First-principles data

compound, symmetry, case, theory, "distance from the B atom to its nearest neighbour, Al (charge 0) [Å]", displacement of the B atom from the lattice site (charge 0) [Å], "distance from the B atom to its nearest neighbour, Al (charge -1) [Å]", displacement of the B atom from the lattice site (charge -1) [Å], "distance from the B atom to its nearest neighbour, Al (charge -2) [Å]", displacement of the B atom from the lattice site (charge -2) [Å]
cubic ordered AlSb₀.₁₂₅As₀.₈₇₅, "F4̄3m, No. 216", "Sb-site B (B_Sb), an ordered alloy", DD-RSH-CAM, 2.12, 0.13, 2.10, 0.08, 2.07, 0.02